When one impact of a neutral 50 eV Ar atom on Si(100)-(2×1) surface with all dimers doubly occupied by F (one per dimer atom) (normal incidence, aim point 0.1 Å from the highest-lying Si, line–atom distances 0.59 Å (F, 1.5 Å above top) and 0.10 Å (Si, at top), 0 K slab, depth = distance below the highest host atom, negative when above) is calculated with r2SCAN molecular dynamics (remark: one trajectory, not a mean), the E_kin of the slab at 245.9 fs is 11.80 eV and the E_kin of the slab at 453.7 fs is 10.62 eV.